With DFT-LDA, we obtain for CaLaIrZn (C2) an electronic density of states near the Fermi level (within about 0.4 eV) of 0.666 states/eV per atom.